{"compound": "α-cristobalite SiO2(101) with 4.9 single silanols per nm²", "system": "reaction Zn-O-H* + SiH(NMe2)3 → Zn-O-SiH(NMe2)2* + HNMe2 (next cycle's ligand exchange; following O-H* + ZnMe2 → O-ZnMe* + CH4 and then O-ZnMe* + H2O → O-Zn(OH)* + CH4; the grafted Zn is bonded to one O and one OH of the surface), 1.63 nm² cell", "method": "HSE06-D3(BJ)//r2SCAN+rVV10 with a ωB97M-V cluster correction", "remark": "r2SCAN+rVV10 missed its lab check on barriers; a higher saddle may lie on the way; the barrier may be largely the molecule's release from another site; the by-product is still bonded; the reference surface relaxed to a lower form", "reverse barrier from the adsorbed products [eV]": 0.03}
{"compound": "fluorine-terminated silicon (110) with one Si-F bond per top-layer atom", "system": "etch step (*Si)(*SiF)2SiF + F2(g) → (*Si)(*SiF)SiF2 + *SiF2 (F2 breaking the Si-Si chain bond), in-plane cell area of 1.25 nm²", "method": "HSE06-D3(BJ)//r2SCAN+rVV10", "remark": "r2SCAN+rVV10 missed its lab check on barriers; a lower path may exist; for an etchant aimed at that atom, though a free one may go elsewhere; the molecule's second half may instead land elsewhere or escape", "backward barrier [eV]": 6.96}
{"compound": "amorphous Si3N4 with 4.3 F and 4.3 NH per nm²", "system": "etch step (*N)SiF3 + Cl(g) → *N• + SiClF3(g) (Cl• breaking the last Si-N back bond, from the Si side; once the site has reacted with 2 HF), at a site where one Si atom starts bonded to F at 1.57, F at 1.58, F at 1.58, N at 1.67 Å, 1.16 nm² cell", "method": "r2SCAN+rVV10", "remark": "this method missed its lab check on barriers; a higher saddle may lie on the way; its edge-sharing tetrahedra may be unusually reactive; one patch of a glass that a learned potential made; one site of one small amorphous model; semilocal DFT tends to lower or remove radicals' barriers; the product is barely a minimum; the surface is metastable, as it has a lower form", "reverse barrier from the adsorbed products [eV]": 0.02}
{"compound": "an O vacancy near the interface of SiO2 on Si0.5Ge0.5(001) strained to Si", "system": "5.7 Å into the amorphous SiO2 from interface 1, total charge +1, reaction: Si-H-Si → Si-Si + H on a nearby anion", "method": "HISS", "remark": "one path at one site in one model; the products have a lower arrangement; not checked against measurements", "backward barrier [eV]": 1.59, "EFS − EIS [eV]": 1.17}
{"compound": "Cl-terminated Si0.5Ge0.5(100)-(2×1) surface with one Cl per dimer atom", "system": "etch step (*Ge)2SiCl2 + Cl(g) → (*Ge)SiCl3 + *Ge• (Cl• breaking the Si-Ge back bond, from the Si side; once the site has reacted with 1 Cl2), initial bond lengths at one Si site: Si–Cl 2.03 and 2.09 Å, Si–Ge 2.37 and 2.43 Å, cell area 1.22 nm²", "method": "HSE06-D3(BJ)//r2SCAN+rVV10", "remark": "this method missed its lab check on barriers; a higher saddle may lie on the way; includes the strain of a crowded layer; one random arrangement of the alloy; semilocal DFT tends to lower or remove radicals' barriers; the path was followed in a higher electronic state; the saddle covers only a later part of the step; the saddle covers only part of the step; the saddle may be that of another motion", "barrier height for the reverse reaction [eV]": 2.39}
{"compound": "fluorinated wurtzite ZnO(10-10), with 11.9 F per nm²", "system": "ligand transfer F* + SiF3Cl → Cl* + SiF4, which hands Cl to a top Zn atom (originally bonded to 4 F and 1 O), 1.34 nm² cell", "method": "HSE06-D3(BJ)//r2SCAN+rVV10", "remark": "r2SCAN+rVV10 missed its lab check on barriers; a higher saddle may lie on the way; other bonds change too; the saddle covers only a later part of the step; the saddle covers only part of the step; the saddle may be that of another motion; the surface is metastable, as it has a lower form", "Ea,rev (from an intermediate) [eV]": 0.96}
{"compound": "O vacancy near the interface of SiO2 on both polar faces of 4H-SiC", "system": "3.1 Å into the amorphous SiO2 from interface 1, the Si face, (0001), of 4H-SiC against SiO2, total charge 0, reaction: Si-Si + a free H atom → Si• + H-Si, or a bridge of H", "method": "LC-ωPBE", "remark": "one path at one site in one model; not checked against measurements", "backward barrier [eV]": 2.35}